1. tetragonal Ba$_{2}$BiRhN$_{2}$ (P4/mmm, #123): r2SCAN+rVV10 density 6.47 g/cm³, energy above competing phases 153 meV/atom, cohesive energy 4.33 eV/atom, states at Fermi level 0.61 per eV per atom